| compound | space group | case | method | remark | result |
|---|---|---|---|---|---|
| Ga5In3Se5S3 | P3m1 | at 3 GPa | HSE06+D3(BJ) | without LO-TO splitting | highest Γ-point phonon frequency 346 1/cm |
| Co9Mo2V | P-3m1 | - | SevenNet-l3i5 (machine-learned potential) | - | bulk elastic modulus 276 GPa |
| SnCuPd2 | I4/mmm | -1.5% biaxial strain in the (010) plane | HSE06 | without LO-TO splitting | highest Γ-point phonon frequency 190 1/cm |
| VTaW2C4 | R-3m | - | PBEsol | - | volume 10.1 Å³ per atom |
| Cd6S5Te | P3m1 | - | Stillinger-Weber (force field) | - | minimum optical phonon frequency ω_min at the Γ point (imaginary modes negative) 37.90 1/cm |
| Ca5SrO6 | C2/m | -1.5% biaxial strain in the (001) plane | GW (G0W0 from PBEsol) | - | theoretical Eg (direct) 5.970 eV |
| SnLa4Ge3 | Cm | - | PBEsol | - | density of states within about 0.2 eV of the Fermi energy 0.855 states/eV per atom |
| FeMgF6 | R-3 | +2.4% biaxial strain in the (0001) plane | PBEsol+U | - | net magnetization 0.50 μB/atom |
| CoSi | C2/m | - | r2SCAN | - | density of states within about 0.2 eV of the Fermi energy 0.701 states/eV per atom; ⟨vF⟩ 3.719 10⁵ m/s; G_VRH 49.42 GPa; Young's modulus (Voigt–Reuss–Hill average) 137.1 GPa; polycrystalline Poisson's ratio ν (Hill average) 0.386; speed of sound (longitudinal, polycrystalline) 6.636 km/s |
| PbZn4S4Te | R3m | - | HSE06 | doubtful | theoretical Eg (direct) 0.937 eV |
| CsPbBiF6 | P312 | - | PBEsol | - | minimum optical phonon frequency ω_min at the Γ point (imaginary modes negative) -75.12 1/cm; orientationally averaged electronic relative permittivity εr,∞ 2.410; zero-frequency electronic refractive index (directional average) 1.552; birefringence Δn (ne − no) -0.138 |
| NbTiC | R-3m | - | SevenNet-0 (machine-learned potential) | - | G_VRH 63.73 GPa; Young's modulus (Voigt–Reuss–Hill average) 166.6 GPa; elastic stiffness constant C11 287.7 GPa; elastic stiffness constant C12 102.7 GPa; elastic stiffness constant C13 81.07 GPa; elastic stiffness constant C33 211.8 GPa |